Within PBE0, Cs2PbSnBr6 (space group P4/mmm) (+2.4% biaxial strain in the (110) plane) is found to have a theoretical direct band gap of 2.502 eV. Within PET-MAD-S 1.6 (machine-learned potential), Ge2Si (space group Imm2, #44) (P = 4 GPa) is found to have a lowest q = 0 optical phonon frequency ν_opt (minus sign if imaginary) of 87.66 cm^-1. MoSSe (space group P-6m2, #187) was studied in rev-vdW-DF2, where its electron band mass equals 0.64 m₀. Within revPBE, GaBNSb (space group Pmm2) (at 1.5 GPa) (remark: doubtful) is found to have a ⟨v_F⟩ of 7.735 10⁵ m/s. Within PBE, a two-dimensional crystal of SnVS2Se2 is found to have a theoretical bandgap of 0.00 eV. Within RPBE, InGa2N3 (space group P3m1) is found to have an atomic volume of 13.5 Å3/atom. Within MACE-MPA-0 (machine-learned potential), Hf2SrBaO6 (space group Pmm2, #25) is found to have an atomic volume of 14.5 Å3/atom. Within r²SCAN, Al6Ti2Nb (space group C222, #21) is found to have an a of 4.981 Å, a unit-cell parameter b of 8.630 Å, a c lattice constant of 6.977 Å, a theoretical density of 3.881 g/cm^3 and an average nearest-neighbor distance of 2.710 Å. Sn2Ag3Pd3 (space group Pmm2, #25) ((001) plane strained biaxially by +3%) was studied in PBE, where its d_max from Sn to its first coordination shell equals 3.054 Å and its lattice strain Δd/d_0 of the (001) planes equals -3.669 %. SnCdP2 (space group R3m, #160) (under uniaxial strain of -0.8% in the [1-100] direction) was studied in PBEsol, where its mean density of states in a window of roughly ±0.2 eV centred on E_F equals 0.136 states/eV per atom, its strain energy E_s equals 0.278 meV atom⁻¹ and its uniaxial normal stress (compression negative) equals -0.388 GPa. NiCoHfSi2 (space group I-4m2, #119) was studied in PET-OMat-S (machine-learned potential), where its atomic volume equals 13.4 Å3/atom. Ge2Bi2Te5 (space group R3m, #160) (+2.25% biaxial strain in (0001), no Poisson relaxation) was studied in LDA, where its strain energy E_s equals 9.274 meV atom⁻¹ and its average in-plane stress (tensile positive) equals 2.064 GPa. TiZrHfSe6 (space group P3m1, #156) was studied in revPBE (remark: doubtful: it includes the strain energy of another functional's geometry), where its heat of formation equals -1.19 eV/atom. TiMoC2 (space group P63mc, #186) (P = 6 GPa) was studied in PET-OMat-S (machine-learned potential), where its atomic volume equals 11.7 Å3/atom. Within LDA, Zr2N2S (space group P63/mmc, #194) (under uniaxial strain of -3% in the [1-100] direction) is found to have a theoretical direct band gap of 1.572 eV. Within PET-OMat-S+D3(BJ) (machine-learned potential), CdHgCl4 (space group P-4m2) is found to have an atomic volume of 26.3 Å3/atom. Within r²SCAN, Si3C2Ge (space group P3m1, #156) (P = 8 GPa) is found to have a mean density of states in a window of roughly ±0.2 eV centred on E_F of 0.177 states/eV per atom. Within PBEsol, Sb2Se3 (space group Immm, #71) is found to have a mean density of states in a window of roughly ±0.2 eV centred on E_F of 0.589 states/eV per atom. GeSi7 (space group Amm2, #38) (P = 1.5 GPa) was studied in LDA, where its theoretical bandgap equals 0.42 eV. Cd3S2Se (space group Cm, #8) (-2.25% biaxial strain in (100), no Poisson relaxation) was studied in HSE06@PBE, where its theoretical bandgap equals 1.86 eV. ScLaO3 (space group P-3m1, #164) (keeping the LaYO3 lattice) was studied in mBJ, where its hole conductivity effective mass (directional harmonic mean) equals 3.572 m₀. Within PET-MAD-S 1.6 (machine-learned potential), Bi3Sn2In3Au7 (space group P3m1, #156) is found to have an elastic tensor component C44 of 7.88 GPa, a VRH Poisson's ratio of 0.474, a longitudinal wave speed c_L in a polycrystal of 2.424 km/s, a transverse acoustic velocity v_T in polycrystalline form of 0.536 km/s and a Debye temperature from elastic wave velocities of 62.76 K. Within HSEsol, beta-Ge3N4 (space group P63/m, #176) (initial space group P63/m) is found to have a theoretical direct band gap of 3.670 eV. Within PBEsol, Hg2Pb2SeSTe2 (space group Pmm2, #25) is found to have a heat of formation of -0.14 eV/atom. 9R-BaGeO3 was studied in r²SCAN (remark: doubtful: it includes the strain energy of another functional's geometry), where its ΔE relative to P63/mmc equals -16.68 meV atom⁻¹. Sn5Ge2Si5 (space group Pmm2, #25) was studied in PBE, where its theoretical bandgap equals 0.00 eV. Within optB88-vdW, AlP2N3 (space group Fmm2, #42) is found to have a heat of formation of 0.08 eV/atom. ScYCe2O6 (space group P3m1, #156) was studied in LDA (VWN), where its maximum local spin moment equals 0.864 μ_B. A two-dimensional crystal of Ga4Se3Te3 was studied in PBE, where its hole conductivity effective mass (directional harmonic mean) equals 0.184 m₀. AlGa3As3Sb (space group Cm, #8) (applied [010]–[100] shear of +5.4%) was studied in GFN1-xTB (tight binding), where its strain energy E_s equals 4.563 meV atom⁻¹ and its τ equals 1.106 GPa. W2Zr (space group Fd-3m, #227) (under uniaxial strain of +2.4% in the [111] direction) was studied in r²SCAN, where its theoretical bandgap equals 0.00 eV. When unstrained W2Zr (Fd-3m) is measured, the band gap is 0 eV (a metal, no gap). SbFeO3 (space group R3c, #161) (FM state) was studied in LDA+U, where its magnetic moment per atom equals 1.00 μ_B/atom.